First-principles data

* CoSe (F-43m): r2SCAN max. atomic moment 2.24 μ_B, magnetic polarization J 0.00 T, energy gain of the FM state over the most stable alternative spin configuration -198.4 meV per magnetic atom
* SbSn2Te8Y3 (#12): r2SCAN+rVV10 volumetric mass density 5.65 g cm⁻³, energy relative to competing phases 53 meV/atom, E_coh 3.99 eV atom⁻¹
* N4YZr5 (#12): r2SCAN lowest principal resistivity ρ_min at 300 K (phonon scattering only) 29.33 micro-ohm cm
* Fe2O7Pt2 (#2): r2SCAN+U volumetric mass density 8.65 g cm⁻³
* Ge2Mn5N14SiZn6 (#1): r2SCAN formation enthalpy -0.36 eV atom⁻¹
* AsCd (#61), (100)-oriented surface: r2SCAN ionization potential (IP) 4.98 eV
* Ag7SeTl (#139): r2SCAN+rVV10 computed band gap Eg 0.00 eV
* Re2TaTi (#225): PBEsol modulus of elasticity in shear 127 GPa, tensile modulus 330 GPa
* GePb3Tm5 (#12), (001)-oriented surface: r2SCAN surface energy per unit area 1.12 J/m²
* CrGe2Li6Mg3O12 (#6): r2SCAN+U bulk elastic modulus 90 GPa
* fergusonite NbO4Sm: r2SCAN fraction of the positive contribution to thermal expansion canceled by modes with negative Grüneisen parameters at 300 K (r2SCAN) 0.00 %, minimum eigenvalue of the thermal expansion tensor at T = 300 K calculated with r2SCAN -27.9 10⁻⁶/K, maximum coefficient of linear thermal expansion in any direction at 300 K (r2SCAN) 49.2 10⁻⁶/K, axial CTE anisotropy Δα (max − min) at T = 300 K, r2SCAN 77.2 10⁻⁶/K, minimum axial CTE at 300 K (r2SCAN) -27.9 10⁻⁶/K
* Li2GaAlSi2 (P-4m2): r2SCAN with the gap of HSE06, with independent particles k_film(365 nm) 3.19, index of refraction of the film at 365 nm 5.14
* Al2O3 (C2/m): r2SCAN volumetric mass density 3.43 g cm⁻³, energy relative to competing phases 77 meV/atom, E_coh 6.37 eV atom⁻¹ [experiment: Al2O3 (phase not stated): density = 3.97 g/cm³ (298 K, fiber), cohesive energy = 6.3761 eV per atom (298 K, enthalpy of atomisation at 298.15 K)]
* Ga (Pnnm), (110) surface: PBEsol surface energy per unit area 0.46 J/m² [experiment: Ga (Cmce): mean surface energy = 0.77 J/m² (293 K)]
* InNb4SbTa2 (#47), spin-orbit: if heavy: Eliashberg theory (on r2SCAN's linear response, with PBEsol's spin-orbit correction) Tc (isotropic Migdal–Eliashberg) 15.8 K, anisotropic Eliashberg Tc with the r2SCAN functional (incl. SOC correction, if any) 16.6 K, EPC constant λ 1.53, logarithmic average phonon frequency ω_log in r2SCAN, including any spin-orbit correction 11.8 meV, Sommerfeld constant from r2SCAN with any spin-orbit coupling correction included 56.30 mJ/(mol K²), clean-limit London penetration depth (r2SCAN, with any spin-orbit correction) 96 nm
* Ba12Hf6Zr5TiO36 (P-3m1): r2SCAN volumetric mass density 7.23 g cm⁻³, energy relative to competing phases 2 meV/atom, E_coh 6.91 eV atom⁻¹
* Al5As8Tl3 (#81): r2SCAN+rVV10 average volume per atom 25.1 Å3/atom
* Bi2Rh (#225): r2SCAN+D3 computed band gap Eg 0.00 eV [experiment: Bi2Rh (phase not stated): band gap = 0 eV (a metal, no gap)]
* O6SnTi2 (#12), (100)-oriented surface: r2SCAN surface energy per unit area 0.85 J/m²
* K3Mo2NaO8 (#164), (10-11)-oriented surface: r2SCAN+rVV10 surface energy per unit area 0.49 J/m²
* AsGeMo (#8): HSE06 average volume per atom 16.5 Å3/atom
* AlB2Lu3O12Te (#146): HSE06 average volume per atom 11.4 Å3/atom
* Li2Zn3Ge3O4N4 (P-4): HSE06 formation enthalpy -1.08 eV atom⁻¹
* CdLaO4Sc (#62): r2SCAN average volume per atom 13.3 Å3/atom